4H-SiC (P6₃mc), carbon-site palladium (Pd_{C}), polytype 4H, site C_h, defect charge q = 0, defect conc. 1E20/cm3, directional avg.; HSE06 (partly with r2SCAN force constants) + T-matrix and Boltzmann transport (remark: the same calculation in r2SCAN missed its lab check; from a small supercell, whose images affect the defect strongly); κL at 200 K: 202 W/(m K); κL at 400 K: 111 W/(m K); κL at 600 K: 81.4 W/(m K)